First-principles data

Q: What does LAK on r2SCAN geometries give for an O atom (bonded to 2 In and 1 Zn; to 2 In and 2 Zn without the defect; 3.07 Å from the defect) at an O vacancy (charge 0; the missing O was bonded to 1 In, 1 Ga and 2 Zn; nearest metals Ga at 1.7 Å, Zn at 1.8 Å, Zn at 2.3 Å, In at 2.4 Å and Zn at 3.2 Å) in amorphous InGaZnO4 (a-InGaZnO4) (remark: such values missed their lab check; a learned potential made the glass)?
A: The oxygen-17 quadrupolar coupling C_Q is 4.50 MHz.

Q: What does HSE06 on r2SCAN geometries give for an O atom (bonded to 3 Ga; 2.94 Å from the defect) at interstitial H (charge -1; as H on metal; nearest metals Ga at 1.5 Å, Ga at 1.9 Å, Ga at 3.1 Å, Ga at 3.6 Å and In at 3.8 Å) in amorphous In-Ga-Zn oxide (In:Ga:Zn = 2:3:1) (remark: such values missed their lab check; a learned potential made the glass; usually not the lowest form at this charge; includes a lasting rearrangement of the glass)?
A: The oxygen-17 quadrupolar coupling C_Q is 7.07 MHz.